{"compound": "interstitial Hf near the monoclinic HfO2(001)/amorphous SiO2 interface", "system": "1.1 Å into the amorphous SiO2 from interface 2, bonded to 5 O at charge +4, bonded to 6 O at charge -2", "method": "TASK", "remark": "one site in one model; a metastable level in HSE06; includes a wider rearrangement of the stack; the defect moves or rebonds away from this site; the same calculation in HSE06 missed its lab check", "(+3/+2) charge transition level above the VBM of monoclinic HfO2 [eV]": 2.48, "(+2/+1) charge transition level above the VBM of monoclinic HfO2 [eV]": 4.13, "(+1/0) charge transition level above the VBM of monoclinic HfO2 [eV]": 3.38, "(-1/-2) charge transition level above the VBM of monoclinic HfO2 [eV]": 5.13}